Mo(C6H6)2 adsorbate on non-crystalline SiO2 with an areal density of 4.1 Si-CH3 groups per nm², non-dissociative adsorption, θ = 0.69 nm⁻²; rev-vdW-DF2//r²SCAN+rVV10 (remark: not checked against measurements; one small patch, and a learned potential made the glass); ΔE_ads (negative means binding): -0.50 eV
MeOH adsorbed on Si(100)-(2×1), with one OH and one H on each dimer, and every OH on the same side of the row, non-dissociative adsorption, θ = 0.85 nm⁻²; RPA+rSE@PBEsol//r²SCAN+rVV10 (remark: not checked against measurements); ΔE_ads (negative means binding): -0.77 eV
adsorbed Mo(C6H6)2 on Mo(110); r²SCAN+rVV10//rev-vdW-DF2 (remark: the same calculation in rev-vdW-DF2 missed its lab check); binding energy to the surface (negative if bound): -2.28 eV; formation energy w.r.t. Mo(s) + CH4(g) + H2(g): 13.74 eV
ZrCp(NMe2)3 adsorbed on bare α-Al2O3(0001), non-dissociative adsorption, θ = 0.73 nm⁻²; r²SCAN+rVV10 (remark: not checked against measurements; partly dissociated, with a bond stretched by over 18%; at best metastable, as a reacted form is lower in r2SCAN+rVV10); ΔE_ads (negative means binding): -4.26 eV
NH3 adsorbed on Ir(111)-(2×2)-O with 0.25 ML O in fcc hollows, non-dissociative adsorption, θ = 0.98 nm⁻²; rev-vdW-DF2 (remark: not checked against measurements); ΔE_ads (negative means binding): -1.57 eV
SiF2I2(ads) on Mo3Si(110) with Si termination; r²SCAN+rVV10//rev-vdW-DF2 (remark: the same calculation in rev-vdW-DF2 missed its lab check; some starts fell apart, so it may be short-lived); binding energy to the surface (negative if bound): -1.65 eV; formation energy relative to HF(g), SiH4(g), HI(g) and H2(g): -5.64 eV
pyridine adsorbed on bare In0.5Ga0.5As(110), non-dissociative adsorption, θ = 0.69 nm⁻²; ωB97M-V//r²SCAN+rVV10 (remark: the same calculation in r2SCAN+rVV10 missed its lab check; the alloy is an ordered stand-in); ΔE_ads (negative means binding): -1.37 eV
MeSO3H adsorbed on β-Si3N4(0001) with 6.0 NH2 and 6.0 NH per nm², coverage 0.67 per nm², intact; rev-vdW-DF2//r²SCAN+rVV10 (remark: not checked against measurements; at best metastable, as a reacted form is lower in r2SCAN+rVV10); ΔE_ads (negative means binding): -0.45 eV
Hf(MeCp)2Me(OMe) adsorbed on Ru(0001), with a quarter layer of O in hcp hollows (2×2), non-dissociative adsorption, θ = 0.57 nm⁻²; r²SCAN+rVV10 (remark: not checked against measurements; at best metastable, as a reacted form is lower in r2SCAN+rVV10); ΔE_ads (negative means binding): -1.99 eV
atomic N adsorbed on fluorinated monoclinic HfO2(001), with 7.6 bridging F per nm², coverage 0.95 per nm²; HSE06-D3//r²SCAN+rVV10 (remark: not checked against measurements; one of several forms of this termination; the surface is metastable, as it has a lower form; a bond of the surface opens); ΔE_ads (negative means binding): -1.60 eV; E_ads (vs. ½ N2): 3.30 eV
AsH3 adsorbate on the clean (111) surface of rhodium, non-dissociative adsorption, θ = 1.01 nm⁻²; r²SCAN+rVV10 (remark: this method missed its lab check; at best metastable, as a reacted form is lower in r2SCAN+rVV10); ΔE_ads (negative means binding): -1.50 eV
BMe3 adsorbed on bare anatase TiO2(101), coverage 0.86 per nm², intact; rev-vdW-DF2//r²SCAN+rVV10 (remark: not checked against measurements); ΔE_ads (negative means binding): -0.48 eV
O3 adsorbed on Ge(100)-(2×1), with one Cl on each dimer atom, coverage 0.78 per nm², intact; RPBE-D3//r²SCAN+rVV10 (remark: not checked against measurements; distant slab atoms move, so it may depend on the cell's size; at best metastable, as a reacted form is lower in r2SCAN+rVV10; a bond of the surface opens); ΔE_ads (negative means binding): -1.03 eV
CF3COOH on the diamond (100) (2×1) reconstructed surface with each dimer atom capped by one H, non-dissociative adsorption, θ = 0.99 nm⁻²; HSE06-D3//r²SCAN+rVV10 (remark: not checked against measurements); ΔE_ads (negative means binding): -0.27 eV
TiF4 adsorbed on TiN(111), with a full layer of NH in the places of the next N, coverage 1.08 per nm², intact; rev-vdW-DF2 (remark: not checked against measurements; an idealized termination); ΔE_ads (negative means binding): -0.49 eV
SiH4 adsorbed on Ni-terminated δ-Ni2Si(100) (axes b < a < c) precovered with 1.9 (EtCp) per nm², slab area 1.57 × 10⁻¹⁴ cm² per cell; optB88-vdW//rev-vdW-DF2 (remark: the same calculation in rev-vdW-DF2 missed its lab check on clean surfaces; it may split as it lands); binding energy to the surface (negative if bound): -1.31 eV